DFT results

HSE06 on r²SCAN geometries gives an O atom (bonded to 2 In, 1 Ga and 1 Zn; 3.39 Å from the defect) at an O vacancy holding one H (charge +1; as H on metal; the missing O was bonded to 2 In and 1 Ga; nearest metals In at 2.0 Å, In at 2.2 Å, Ga at 2.9 Å, Ga at 3.1 Å and Zn at 3.2 Å) in a-InGaZnO4 (low density, 5.53 g/cc) (remark: such values missed their lab check; a learned potential made the glass) a quadrupole coupling C_Q of ¹⁷O of 3.18 MHz.